Task: estimate the PBEsol on HSE06 geometries result for a substitutional vanadium impurity at the titanium site in antiferrodistortive strontium titanium trioxide (charge -1, spin 1, about C1 symmetry, nucleus: Ti with 6 O at 1.84 to 2.04 Å, 3.85 Å from the atom with the most spin) (remark: not checked against measurements; some of the distortion may be the host's own).
Answer: C$_{Q}$(⁴⁷Ti) -10.0 MHz